First-principles data

* zinc-blende gallium(III) phosphide: derived from HSE06 and from an estimate of the branch point (r²SCAN+rVV10) shifted CNL position E_CNL − EC -1.600 eV